Simulation summary

When the B(Ge)–S(Ge) center in Ge (at the measured lattice, charge +1, atom: Ge with 1 S at 2.43 Å and 3 Ge at 2.45 to 2.47 Å, 2.4 Å from the defect) is calculated with r2SCAN, the Bader charge of Ge (ground state) is 0.25 e and the change in the Bader charge of Ge (from the perfect crystal) is 0.25 e.